DFT results

the chalcopyrite copper gallium selenide (110) surface (5.9 Å slab) was studied in LDA+U, where its ionization potential equals 5.86 eV.
the tetragonal B2PAs (110) surface (No. 122) (11.5 Å slab) was studied in HSE, where its ionization potential equals 5.85 eV.
A two-dimensional structure of hexagonal SnZnTe2 (tin zinc telluride) (No. 186) (N = 2 layers) was studied in PBEsol+D3(BJ) (remark: doubtful), where its ionization potential equals 5.70 eV.
A two-dimensional structure of rhombohedral magnesium telluride (MgTe) (No. 166) (N = 2 layers) was studied in TASK, where its ionization potential equals 6.14 eV.
The (100) surface of tetragonal VHfTaO6 (vanadium hafnium tantalum oxide) (No. 102) (9.5 Å slab) was studied in r²SCAN, where its ionization potential equals 5.34 eV.
A two-dimensional structure of monoclinic Ge2SeTe (No. 11) (number of layers: 1) was studied in DFT-LDA, where its ionization potential equals 4.43 eV.
the tetragonal PbB2Se4 (100) surface (No. 97) (7.4 Å slab) was studied in HSE, where its ionization potential equals 6.08 eV.
the rhombohedral MgZn4S3Te2 (11-20) surface (No. 160) (6.0 Å slab) was studied in DFT-LDA, where its ionization potential equals 5.89 eV.
The (001) surface of monoclinic C2S (Ca2SiO4) (No. 15) (14.9 Å slab) was studied in HISS, where its ionization potential equals 8.26 eV.
Within GGA-PBEsol, the orthorhombic IrPTe (010) surface (No. 29) (18.2 Å slab) is found to have an ionization potential of 5.02 eV.
Within HSE, the (100) surface of K2HOBr (P21/m) (19.0 Å film) is found to have an ionization potential of 5.57 eV.
Within GGA-PBEsol, the trigonal Ga3BN3P (11-20) surface (No. 156) (6.4 Å slab) is found to have an ionization potential of 5.29 eV.